DFT results

Ru substitution for Si at the (112)[1-10] symmetric tilt GB in C11b-type MoSi<sub>2</sub>, on an Si site in the boundary plane, one solute per 0.82 nm²; r²SCAN (remark: not checked against measurements; the solute relaxes over 1 Å off that site); E<sub>seg</sub> relative to a substitutional site in bulk MoSi<sub>2</sub> (negative if bound): -2.69 eV
S substituting for Mo at the tetragonal MoSi<sub>2</sub>(110)/N-terminated TiN(111) coincidence interface, Γ = 1/0.71 atoms/nm², 4:9 interface supercell, twisted by 0.1°, TiN lattice strained 0.9% and 0.6%; PBEsol (remark: not checked against measurements; an idealized interface, with no sites tried inside the TiN; the solute relaxes over 1 Å off that site); ΔE<sub>seg</sub> for the lowest-energy segregation site, bulk MoSi<sub>2</sub> substitutional reference (negative = attractive): -4.38 eV